DFT results

mBEEF predicts that In4BAs2PSb2 (space group Cm) (remark: doubtful: it includes the strain energy of another functional's geometry) has a ΔE_mix vs. Cm In4BAs3Sb2 and Cm In4BP3Sb2 of 3.791 meV atom⁻¹.